With r2SCAN+rVV10, we obtain for Ge2Pd2Sr (space group No. 139) a net moment of 0.00 μB/atom.